B₂SeS₂ in P2₁/m by r2SCAN+rVV10 => formation enthalpy -0.35 eV per atom
LiV2F7 in C2/c by r2SCAN+rVV10 => formation enthalpy -3.26 eV per atom